Calculated properties

At the r2SCAN, with a whole hole level, Co₃Si (space group Cmcm) (element: Si, hole: whole) shows a X-ray absorption cross section at the first maximum of the silicon K edge in the full-core-hole approximation of 0.197 Mb.